Compound, Symmetry, System, Theory, Remark, Result, experiment
monoclinic Ru-Cu-Al compound Ru₂CuAl₆ (100), C2/m, d_slab = 16.7 Å, r2SCAN, -, average nearest-neighbor distance 2.565 angstrom; film thickness (nucleus to nucleus) 15.42 angstrom; shortest interatomic distance 2.481 angstrom, -
gamma-titanium aluminide (101), -, d_slab = 11.5 Å, r2SCAN, -, E_vac − EF 4.35 eV, -
monoclinic niobium tin sulfide (NbSnS₄), P2/m, -, MACE-MPA-0 (machine-learned potential), doubtful: it includes the strain energy of another functional's geometry, ΔEf -0.60 eV per atom, -
WSSe, -, "neutral S_W defect in a sheet, 36 atoms/cell", PBE, doubtful, electron affinity 4.27 eV, -
cubic cesium silver bismuth iodide, -, -, rSCAN, doubtful: it includes the strain energy of another functional's geometry, ΔEf -1.12 eV per atom, -
Y3Sc4N7, C2/m, -, r2SCAN, -, ΔEf -2.08 eV per atom, -
Heusler MnCo₂Ge, -, -, PBEsol, -, atomic volume 11.3 Å3/atom, -
cuprite-type silver(I) oxide, -, -, PBE+U, -, calculated energy band gap 0.00 eV, band gap = 1.2 eV
tetragonal BaSrTi₂O₆ (BST50), I4mm, -, PET-OMat-S (machine-learned potential), -, atomic volume 12.9 Å3/atom, -
2H-tungsten telluride, -, "2D sheet, 3L", PBE, -, electron affinity 3.60 eV, -
Sb₃GaSe₄Te₂, -, "neutral Sb_Te defect (site 2 of 2) in a sheet, 20 atoms/cell", PBE+D3(BJ), doubtful, E_vac − EF 4.78 eV, -
ZrTiO4, P2/c, -, PBEsol, -, unit-cell edge length a 5.475 angstrom; b lattice parameter 5.490 angstrom; c lattice constant 5.751 angstrom; density 4.416 g/cc; average nearest-neighbor distance 1.949 angstrom; β (conventional cell) 117.9 deg, "ZrTiO4 (orthorhombic, Pbcn): density = 5.06 g/cm³"